DFT results

CsGe [C2/c, No. 15]
functional: HSE06
calculated minimum direct band gap: 1.88 eV

Mn2SiTe4 [P-4m2, No. 115]
functional: r²SCAN+rVV10
calculated minimum direct band gap: 0.60 eV

BaGa2Se4 [I422, No. 97]
functional: PBE
calculated minimum direct band gap: 2.04 eV

ordered Cs0.5Rb0.5At [R-3m, No. 166]
functional: HSE06
calculated minimum direct band gap: 3.96 eV